Computed values

| crystal | space group | functional | remark | compression modulus [GPa] |
|---|---|---|---|---|
| Ni4MnGe3 | Im-3m, no. 229 | DFT-PBEsol | not the ground state | 171 |